Calculated properties

hexagonal CuCaAs [#194], tellurium-on-arsenic substitution, site fraction 1/8 by r²SCAN+D3(BJ)-ATM => energy of substitution 0.88 eV
rhombohedral Nb3TaCa3N8 [#166], phosphorus-on-nitrogen substitution (3-fold site), 12.5% P substitution by r²SCAN+SOC => electronic DOS in a window of about ±0.4 eV centered on the Fermi energy 0.266 states/eV per atom